First-principles data

| Crystal | Symmetry | System | Theory | Remark | DOS within ~0.4 eV of E_F [states/eV per atom] |
|---|---|---|---|---|---|
| 1T'-tantalum ditelluride | C2/m | substitutional La on the Ta site (site 2 of 2), La doping level: 5.56% | rVV10 | doubtful: the cells may differ in a second way, such as a distortion that only some of them made, so their differences needn't come from the stated change | 0.460 |
| Y₂IrNiAl | Imm2 | neutral Ir vacancy, supercell of 30 atoms | PBEsol | - | 0.791 |